{"compound": "VO(PO4)·H2O", "space_group": "P21", "method": "r2SCAN+D4", "magnetization M [μ_B/atom]": 0.00}
{"compound": "Rb2PdS6", "space_group": "I4/m", "method": "r2SCAN+rVV10", "magnetization M [μ_B/atom]": 0.00}
{"compound": "spinel mercury chromite", "method": "DFT-PBE", "magnetization M [μ_B/atom]": 0.00}
{"compound": "CaMgN2 (calcium magnesium nitride)", "space_group": "P63/mmc", "method": "DFT-r2SCAN", "magnetization M [μ_B/atom]": 0.00}
{"compound": "PbHSBr", "space_group": "C2/m", "method": "r2SCAN+rVV10", "magnetization M [μ_B/atom]": 0.00}
{"compound": "vanadium(III) chloride", "space_group": "Fddd", "method": "DFT-PBE", "magnetization M [μ_B/atom]": 0.50}
{"compound": "RbTlPbO2", "space_group": "P21/c", "method": "DFT-r2SCAN", "magnetization M [μ_B/atom]": 0.00}
{"compound": "CoCr5S8 (cobalt chromium sulfide)", "space_group": "P-1", "method": "DFT-r2SCAN", "magnetization M [μ_B/atom]": 0.00}
{"compound": "MnAg7O2 (manganese silver oxide)", "space_group": "C2/m", "method": "DFT-r2SCAN", "magnetization M [μ_B/atom]": 0.00}
{"compound": "MnGeI", "space_group": "P-3m1", "method": "r2SCAN+rVV10", "magnetization M [μ_B/atom]": 0.00}
{"compound": "HfOsGe", "space_group": "Pnma", "method": "DFT-r2SCAN", "magnetization M [μ_B/atom]": 0.00}
{"compound": "NiFe2F6", "space_group": "Cmmm", "method": "r2SCAN+U", "magnetization M [μ_B/atom]": 0.22}
{"compound": "Hf2Zr3RhSb3", "space_group": "P63/mcm", "method": "DFT-r2SCAN", "magnetization M [μ_B/atom]": 0.00}
{"compound": "SrZnC2O6", "space_group": "I-42d", "method": "DFT-r2SCAN", "magnetization M [μ_B/atom]": 0.00}
{"compound": "NaLiNi2O4 (sodium lithium nickel oxide)", "space_group": "C2/m", "method": "r2SCAN+U", "magnetization M [μ_B/atom]": 0.00}
{"compound": "intermetallic ErRhSn", "space_group": "P-62m", "method": "DFT-PBE", "remark": "4f moments left out", "magnetization M [μ_B/atom]": 0.00}